Simulation summary

With r2SCAN, we obtain for In2O3 (Ia-3) with La on 1.56% of the In sites (4.8×10²⁰ cm⁻³) (periodic array of neutral dopants, site beside 6 O, at the undoped r2SCAN lattice, site symmetry 2) (remark: not checked against measurements; another form is close in energy, and other methods may prefer it) a mean nearest-neighbour distance of lanthanum of 2.363 Å, a shortest bond length around La of 2.291 Å, a maximum nearest-neighbour distance of La of 2.424 Å, a displacement Δr of La relative to the host lattice site of 0.04 Å, an average first-shell distance around the replaced atom in the undoped lattice of 2.189 Å and a mean linear eigenstrain of the cell of 0.192 %.